Simulation summary

Crystal, Space group, Case, Theory, Remark, Result
the reaction CF* → C* + F* on Ir(211), -, -, rev-vdW-DF2, this method missed its lab check, activation energy from the adsorbed reactant 1.04 eV
"vacancy-compensated Ni-doped Hf0.5Zr0.5O2 in the antipolar Pbca structure, 9.38% Ni on cation sites, 4.69% V_O on O sites", -, "fully relaxed Zr15Hf14Ni3O61 supercell, one special quasi-random structure", DFT-LDA, not checked against measurements; an electronic state is unsure, "energy difference from the polar Pca2_1 phase, E − E(Pca2_1) -45.9 meV per formula unit"
"NO/Rh(111), clean surface", -, "molecular adsorbate, areal density 1.01 nm⁻²", vdW-DF2, -, length of the shortest adsorbate-to-surface N-Rh bond 2.08 angstrom
dissociation of adsorbed CH3C(CH2)CH3 into adsorbed CH3C(CH2)CH2 and H on the Al/Rh-terminated RhAl(110) surface, -, -, RPBE//rev-vdW-DF2, not checked against measurements, "reaction energy E_rxn, non-interacting separate adsorbates 0.05 eV"
clean Si(001)-2x1, -, "reaction Si2H6(g) → SiH3* + SiH3* (dissociative adsorption; the two halves go to the two atoms of one dimer) at whichever two nearby dimer atoms give the lowest path (bare Si and bare Si), 2.36 nm² supercell", transition-state theory on HSE06-D3(BJ)//r²SCAN+rVV10, r2SCAN+rVV10 missed its lab check on barriers; a lower path may exist, log10 k_ads→TS (k in s⁻¹) at 800 °C 9.1; log10 k_ads→TS (k in s⁻¹) at 1000 °C 9.6
the gas-phase dissociation AsClBr2 → AsClBr + Br, -, -, ωB97M-V//ωB97X-D3(BJ), not checked against measurements, bond dissociation energy (BDE) at 0 K 2.46 eV
MoO2Br2 on C2H5/Mo(110) at a precoverage of 3.6 C2H5/nm², -, supercell area of 1.12 nm², optB88-vdW//rev-vdW-DF2, "the same calculation in rev-vdW-DF2 missed its lab check on clean surfaces; the layer rearranges into a higher form than its reference, and a lower one may exist; it may split as it lands", adsorption energy penalty vs. the clean surface (positive = weaker binding) 0.67 eV
amorphous In-Ga-Zn oxide (In:Ga:Zn = 4:2:3), -, "Zn atom (bonded to 4 O; 2.63 Å from the defect) at interstitial H (charge -1; as a hydroxyl; nearest metals Zn at 2.4 Å, Zn at 2.4 Å, Ga at 2.5 Å, Zn at 2.6 Å and Ga at 2.8 Å)", r²SCAN, "not checked against measurements; a learned potential made the glass; it may ionize in a larger cell; metals trap two of the electrons, and in HSE06 such forms are almost never as stable as charge +1; without the cell's charged background, about 0.2 eV higher per unit of positive charge; with the core hole its sign may differ", "Zn 1s binding energy shift without final-state effects, relative to the Zn average in the defect-free film 0.25 eV; initial-state Zn 1s core-level shift (CLS) from the same atom's binding energy in the pristine structure -0.27 eV"
polar orthorhombic (Pca21) Hf0.5Zr0.5O2 with Al on 12.5% of the cation sites and Nb on 12.5% of the cation sites, -, "fully relaxed Hf12Zr12Al4Nb4O64 supercell, one special quasi-random structure", GGA-PBEsol, "not checked against measurements; uncertain, as one strain is very soft", K_VRH 141 GPa; modulus of rigidity (Hill average) 79 GPa
wurtzite GaN with In on 33.3% of the cation sites, -, "(0001) film at -2% biaxial strain, one quasi-random Ga32In16N48 cell, lowest unconstrained path found for polarization reversal in 48 formula units", DFT-LDA, not checked against measurements, ferroelectric switching barrier 120.7 meV per formula unit
gaseous MoBr4, -, 10 Pa in 100 Pa N2, r²SCAN-D4//PBE0-D3(BJ), not checked against measurements; a ground state's spin is unsure, "common logarithm of the equilibrium monomer content at 100 °C, as a fraction of formula units 0.0; common logarithm of the equilibrium monomer content at 200 °C, as a fraction of formula units 0.0; common logarithm of the equilibrium monomer content at 300 °C, as a fraction of formula units 0.0; common logarithm of the equilibrium monomer content at 400 °C, as a fraction of formula units 0.0"
HfN, Fm-3m, "Ni migration by the vacancy mechanism, on Hf's site, paired with a vacancy of Hf", r²SCAN, not checked against measurements; activation energies built on it missed their lab check, 3D migration barrier 2.87 eV; energy of the highest solute–vacancy exchange transition state above the lowest-energy solute–vacancy pair 2.87 eV
reaction Ni(cyclo[CCHCHCHCH])(CH2CHCH2)* → Ni(CH2CHCH2)* + cyclo[CCHCHCHCH]* on Ni/Si-terminated NiSi(111), -, -, rev-vdW-DF2, this method puts whole depositions too far uphill, "reaction energy E_rxn, non-interacting separate adsorbates -0.64 eV"
AlAs, F-43m, "intrinsic stacking fault on (111), under 3% tensile strain along the plane's normal, counting the work against that constant stress", PBEsol on r²SCAN geometries, -, "electron potential energy discontinuity at the fault, positive if higher on the cation-face side 0.035 eV"
amorphous Al2O3/monolayer WSe2 stack, -, O atom (bonded to 3 Al at 1.76 to 1.83 Å; 5.9 Å into the amorphous Al2O3 from the interface) in a stack, r²SCAN ΔSCF on HSE06+D3(BJ) geometries, atoms' shifts narrowly missed their lab check; one small model of the interface, O 1s CLS vs. mean BE inside a-Al2O3 0.55 eV
amorphous Ga2O3, -, "Ga atom (with a share of the trapped electrons; neighbours O at 1.90, 1.91 and 1.92 Å; nearest metal Ga at 2.41 Å; 1.71 Å from the defect) at an O vacancy holding one H (charge -1; as H on metal; the missing O was bonded to 3 Ga; nearest metals Ga at 1.7 Å, Ga at 1.9 Å, Ga at 2.3 Å, Ga at 3.4 Å and Ga at 3.6 Å)", LAK on r²SCAN geometries, "such values missed their lab check; a learned potential made the glass; metals trap two of the electrons, and in HSE06 such forms are almost never as stable as charge +1; the sign means little, as η is near 1", ⁷¹Ga C_Q 16.9 MHz; electric field gradient asymmetry parameter 0.98
extra Cu atom in organosilicate glass (SiCOH) with one methyl group to three Si, -, "q = -1, midgap Fermi level, mean over the most stable site in each supercell", HSE06 on r²SCAN geometries, not checked against measurements; the glass is a bond-switching model, incorporation energy relative to an isolated Cu atom 1.32 eV
wurtzite AlN alloyed with Gd at 8.33% of the cation sites, -, "(0001) film, biaxial strain ε = -3%, one Al44Gd4N48 quasirandom cell, no domain walls", r²SCAN, not checked against measurements, stiffness coefficient C11 396 GPa; stiffness coefficient C12 174 GPa; stiffness coefficient C13 121 GPa; stiffness coefficient C33 401 GPa; stiffness coefficient C44 91 GPa
a free-standing (001) film of 2 cation layers cut from polar orthorhombic (Pca21) ZrO2, -, "polar axis c, with 1 × (F⁻ added on the positive face and O replaced by F on the negative face) per 27 Å² cell, faces named by its polarization as cut", r²SCAN on r²SCAN+rVV10 geometries, not checked against measurements, parent bulk phase energy with the monoclinic (P21/c) bulk set to zero 50.0 meV per cation
bare α-Al2O3 (0001) substrate, -, "Pt atom (bonded to 8 C) of intact adsorbed Pt(MeCp)Me3, areal coverage of 0.73 per square nanometer", r²SCAN ΔSCF on r²SCAN+rVV10 geometries, "its lab check passed, but had no case like this; its calibration, in a metal, may not carry over; less sure for a transition metal in a compound", "Pt 4f7/2 core ionization energy (relative to the vacuum level of the surface with no adsorbate, calibrated using one experimental peak) 79.15 eV"
the reaction Ru(PF2)2(PF3)2* → Ru(PF2)(PF3)2* + PF2* on Ru(0001), -, -, rev-vdW-DF2, this method missed its lab check, activation energy from the adsorbed reactant 0.29 eV
amorphous InGaZnO_x (In/Ga/Zn molar ratio 3/2/1), -, "O atom (neighbours Ga at 1.92 Å (which has 5 O), In at 2.09 Å (5 O), In at 2.16 Å (6 O), In at 2.47 Å (5 O); 3.69 Å from the defect) at an O vacancy (charge +2; the missing O was bonded to 2 In and 2 Ga; nearest metals In at 2.2 Å, Ga at 2.2 Å, Ga at 2.3 Å, In at 2.4 Å and In at 3.0 Å)", r²SCAN, such values missed their lab check; a learned potential made the glass; includes a lasting rearrangement of the glass, ¹⁷O NMR quadrupolar coupling parameter C_Q 3.16 MHz; electric field gradient asymmetry parameter 0.65
gas-phase reaction ZnMeF → ZnF + Me, -, -, ωB97M(2)//PBE0-D3(BJ), the same calculation in ωB97M-V missed its lab check, bond-breaking enthalpy at 298 K 323.9 kJ mol⁻¹
single molybdenum adatom on one pseudomorphic layer of Mo on Ta(110), -, -, r²SCAN+rVV10, this method missed its lab check on metal adatoms; the added element's arrangement is assumed, ΔE_ads from the free atom (negative = exothermic) -4.714 eV
clean (100) surface of TiN, -, "N atom (bonded to H, C and N; donating an H bond to N) of intact adsorbed 1,2,4-triazole, areal coverage of 0.86 per square nanometer", r²SCAN ΔSCF on r²SCAN+rVV10 geometries, "its lab check passed, but had no case like this", BE(N 1s) relative to the Fermi edge with single-line experimental calibration 401.83 eV; nitrogen 1s core-electron binding energy shift (ΔCEBE) from the same level in the substrate 4.61 eV; initial-state part of BE(N 1s) − BE(substrate N 1s) 3.78 eV; final-state relaxation term in BE(N 1s) − BE(substrate N 1s) 0.83 eV
gas-phase dissociative electron attachment e⁻ + tfac → CH3C(O)CHCCF3⁻ + O, -, parent molecule: the neutral radical of the trifluoroacetylacetonato ligand, PBE0-D3(BJ)//ωB97X-D3(BJ), not checked against measurements, thermochemical onset at 0 K 2.95 eV
AuAl2 (purple plague), "Fm-3m, No. 225", "off-stoichiometric, +0.2 at.% Au", PBEsol + dilute-defect thermodynamics, the same calculation in r2SCAN missed its lab check on diffusion in compounds, "sum of effective vacancy formation energy and migration energy for diffusion via Al vacancies at 300 °C 2.15 eV; sum of effective vacancy formation energy and migration energy for diffusion via Au vacancies at 300 °C 4.69 eV; total effective activation energy Q for diffusion by the Al antisite/vacancy defect pair at 300 °C, sum of formation and migration terms 6.93 eV; total effective activation energy Q for diffusion by the Au antisite/vacancy defect pair at 300 °C, sum of formation and migration terms 1.98 eV; Arrhenius activation energy of diffusion by Al interstitials at 300 °C, including defect formation and migration 2.83 eV; Arrhenius activation energy of diffusion by Au interstitials at 300 °C, including defect formation and migration 1.72 eV"
interstitial Co in organosilicate glass (SiCOH) with a CH3/Si ratio of 2/3, -, averaged over the lowest-energy site in each cell, r²SCAN+rVV10 on r²SCAN geometries, not checked against measurements; the glass is a bond-switching model, (2+/1+) charge transition level above the VBM 1.40 eV; (1+/0) charge transition level above the VBM 3.83 eV; (0/1-) charge transition level above the VBM 4.83 eV
a shorted capacitor of polar (Pca21) Hf0.5Zr0.5O2 (001) between Rh(110) electrodes, -, "8 cation planes thick, ordered alloy, fcc Rh strained to fit the film, abrupt single-domain model, polarization counted from cubic fluorite, polarized from bottom to top, with one O vacancy in the outermost layer at the top interface, one per 79 Å², neutral cell", PBEsol with a finer k-mesh on r²SCAN+rVV10 geometries, not checked against measurements, uncorrected E_vac relative to O2 at 0 K 3.67 eV
gaseous Hf(NH2)(NMe2)3, -, name: amidotris(dimethylamido)hafnium, PBE0-D3(BJ)//ωB97X-D3(BJ), not checked against measurements, vertical ionization potential 7.30 eV; adiabatic IE 6.77 eV
gaseous MoHF3, -, name: trifluorohydridomolybdenum, ωB97M-V//ωB97X-D3(BJ), -, spin multiplicity of the ground state 3
am-InGaZnO4, -, "Ga atom (bonded to 5 O; to 6 O without the defect; 2.35 Å from the defect) at interstitial H (charge -1; as a hydroxyl; nearest metals Zn at 2.2 Å, Zn at 2.3 Å, Ga at 2.4 Å, In at 2.7 Å and In at 3.0 Å)", r²SCAN, "such values missed their lab check; a learned potential made the glass; it may ionize in a larger cell; metals trap two of the electrons, and in HSE06 such forms are almost never as stable as charge +1; includes a lasting rearrangement of the glass; the sign means little, as η is near 1", ⁷¹Ga C_Q 15.1 MHz; electric field gradient asymmetry parameter 0.94